Computed values

compound  space group  system  theory  remark  result
diamond cubic Si  -  nitrogen–boron complex (NSi–BSi), charge -1, spin 1/2, about C3v symmetry, nucleus: Si with 4 Si at 2.35 to 2.36 Å, 8.13 Å from the atom with the most spin, mean of 3 alike  PBEsol on HSE06 geometries  sensitive to the k-mesh  spin-up minus spin-down electron count in the atom's Voronoi cell 0.005 electrons
Al$_{2}$O$_{3}$ on InGa$_{3}$Zn$_{2}$O$_{8}$ (both amorphous)  -  O atom (bonded to 2 Al at 1.78 to 1.89 Å and 1 Ga at 1.90 Å; 1.4 Å into the amorphous Al2O3 from the interface) in a stack  HSE06 ΔSCF  atoms' shifts narrowly missed their lab check; one small model of the interface; includes this model's interface dipole  ΔBE(O 1s) vs. the amorphous InGa$_{3}$Zn$_{2}$O$_{8}$ interior mean 0.58 eV
wurtzite AlN co-doped with Be (25% of cation sites) and Ge (25% of cation sites)  -  σ = 0, single SQS configuration, Al$_{24}$Be$_{12}$Ge$_{12}$N$_{48}$  r2SCAN+rVV10  -  N effective coordination number 3.9; average length of bonds to N 1.854 Å
Ru at the coincidence boundary between Cu (111) and hexagonal wurtzite AlN (000-1) terminated by N  -  one solute atom per 0.72 nm², with AlN strained -2.2% and -2.2% to fit a 13:9 surface-cell match at 13.9° rotation  RPBE  the same calculation in r2SCAN missed its lab check; an idealized interface, with no sites tried inside the AlN; the fracture surfaces are metastable; a lower, rearranged form isn't counted; the conductor would break within itself first  Rice-Wang change in cleavage work per impurity atom (negative when embrittling), impurity left on the Cu side of the cleaved interface 0.28 eV
the third transition state in the aqueous cleavage of the Si-O bond of SiF3-OB(OH)3⁻ (a cluster model of borosilicate glass) by water (helped by H3PO4)  -  3 further explicit waters, etchant at 1 mol/L, associative path; at this point: H transfer  ωB97M-V/SMD//B3LYP-D4  -  Wiberg bond index of the Si–O bond to the leaving group 0.48; IAO partial charge of the central Si 2.00 e; IAO atomic charge on the departing O atom -0.81 e
amorphous Al$_{2}$O$_{3}$ with 7.2 OH groups/nm²  -  surface O atom (bonded to H and 2 Al; donating an H bond to O; 2.5 Å below the adsorbate-free surface's top heavy atom) beside intact adsorbed BH3, surface coverage 0.90 nm⁻²  r2SCAN ΔSCF on r2SCAN+rVV10 geometries  its lab check passed, but had no case like this; one small patch, and a learned potential made the glass; the surface is metastable, as it has a lower form; a bond of the surface opens  oxygen 1s ionisation energy referred to the adsorbate-free surface's vacuum level after calibration against a single measured line 538.07 eV; O 1s core-level shift with respect to the substrate line 2.04 eV; O 1s BE shift from the substrate line (initial-state part only) 1.44 eV; final-state term of ΔE$_{B}$(O 1s) relative to the substrate peak 0.60 eV
P21/c ZrO$_{2}$  -  epitaxially strained to the (001) plane of the polar phase at -3% biaxial strain, in its own lowest-energy orientation  DFT-LDA  not checked against measurements  ε$_{r}$^S (static, mean) 18.3; clamped out-of-plane static dielectric constant with the long axis normal to the film and the 2-fold axis in-plane 15.6; mean optical dielectric constant 5.35; lowest eigenvalue of the clamped static dielectric tensor 15.5; intermediate principal clamped static permittivity ε^S 19.1; maximum principal value of the clamped static dielectric tensor (constant strain) 20.5
bare RuAl(110)  -  surface Ru atom (bonded to 6 Al and 4 Ru, and to As of the adsorbate; 0.1 Å above the adsorbate-free surface's top heavy atom) beside intact adsorbed AsH3, coverage 1.00 per nm²  r2SCAN ΔSCF on r2SCAN+rVV10 geometries  its lab check passed, but had no case like this; its calibration, in a metal, may not carry over; at best metastable, as a reacted form is lower  binding energy E$_{b}$ of the ruthenium 3d5/2 level with respect to the Fermi energy after calibration to one experimental line 278.89 eV
In in place of Al at the 180° domain wall on (21-30) in wurtzite AlN  -  an IDB* with a kink every 2½ cells, whose step moves those kinks, charge 0, one defect per 82 Å² of wall  r2SCAN+rVV10  not checked against measurements  domain-wall step barrier through the defect, easier direction 0.962 eV; barrier to the wall stepping through the defect in the less favorable direction 0.974 eV; maximum cumulative energy rise as the domain wall passes the defect, easier direction 1.289 eV; overall activation energy for the domain wall to cross the defect, harder direction 1.299 eV; clean-wall barrier for an equal wall area 1.025 eV
Ce-doped polar orthorhombic ZrO$_{2}$ (Pca2₁) with Ce on 6.25% of cation sites  -  Zr$_{30}$Ce$_{2}$O$_{64}$ SQS (one configuration), (111) film, in-plane strain +2% biaxial, single domain, long axis labelled 1, polarization axis labelled 3 with its sense taken from the fluorite parent  DFT (PBEsol)  not checked against measurements  d$_{33}$,f along the film normal -1.06 pm/V
low-density a-InGaZnO$_{4}$ (ρ = 4.75 g/cm³)  -  H atom (neighbours Zn at 1.68 Å (which has 3 O), In at 1.90 Å (5 O); nearest O at 2.69 and 2.79 Å) at interstitial H (charge -1; as H on metal; nearest metals Zn at 1.7 Å, In at 1.9 Å, In at 3.4 Å, Zn at 3.5 Å and Ga at 3.5 Å)  LAK on r2SCAN geometries  such values missed their lab check, which had only other elements; a learned potential made the glass; usually not the lowest form at this charge; includes a lasting rearrangement of the glass  ²H quadrupolar coupling constant (C_Q) 0.057 MHz; asymmetry η$_{Q}$ of the quadrupole coupling tensor 0.47
RhSi  Pnma  free-standing 0.75 nm diameter [010] nanowire, 10 atoms per repeat, as Rh5Si5  DFT (r2SCAN)  magnetic here, unlike the bulk, perhaps spuriously  mean bond-length relaxation (d$_{relaxed}$ − d$_{ideal}$)/d$_{ideal}$ from the ideal cut -2.3 %; maximum internuclear distance across the wire 6.6 Å
aqueous cleavage of the Si-Si bond of SiF-Si under the dimer of a nine-atom cage cut from Si(100) and capped with H (a cluster model of silicon) by F⁻  -  extra explicit waters: 3, etchant: 1 M, mechanism: associative  PBE0-D3(BJ)/SMD//B3LYP-D4  this method missed its lab check; rough, as its top isn't a saddle  Gibbs energy of activation at 25 °C taken as the largest increase from the reactants or any preceding minimum 78.4 kJ/mol; log₁₀(k$_{TST}$/s⁻¹) per bond (25 °C, [etchant] = 1 M) -0.9
Ga$_{2}$O$_{3}$ (amorphous)  -  O atom (bonded to 3 Ga at 1.83 to 1.91 Å) (the lower in coupling of 2 such), defect-free, melt-quenched sample 2  DFT (r2SCAN)  such values missed their lab check; a learned potential made the glass  nuclear quadrupole coupling constant C_Q of ¹⁷O 5.59 MHz; asymmetry η$_{Q}$ of the quadrupole coupling tensor 0.38
a vacancy on an inner site of N in free-standing monolayer WSi2N4  -  -  rev-vdW-DF2  not checked against measurements  formation energy for charge state q = 0, with N$_{2}$ gas as the source 4.64 eV
amorphous In-Ga-Zn oxide (In:Ga:Zn = 1:3:6)  -  O atom (of those within 4 Å) whose 1s level changes most at an O vacancy (charge 0)  HSE06 on r2SCAN geometries  such values missed their lab check; a learned potential made the glass; some sites may ionize in a larger cell; some sites include a lasting rearrangement of the glass  mean magnitude of the ¹⁷O quadrupolar coupling constant C_Q over 17 sites 4.11 MHz; minimum magnitude of the ¹⁷O quadrupolar coupling constant C_Q over 17 sites 1.77 MHz; largest absolute ¹⁷O NQCC (C_Q) of 17 oxygen sites 5.97 MHz; spread (1 s.d.) in the absolute value of the nuclear quadrupole coupling constant C_Q of ¹⁷O among 17 sites 1.26 MHz; site-averaged magnitude of C_Q for ¹⁷O coordinated to 2 Ga and 1 Zn (3 sites) 5.26 MHz; site-averaged magnitude of C_Q for ¹⁷O coordinated to 1 Ga and 3 Zn (6 sites) 3.56 MHz